- CsK2I3 (space group P-3m1, no. 164): DFT-HSE06 lowest zone-centre optic mode frequency (negative when imaginary) 35.13 cm^-1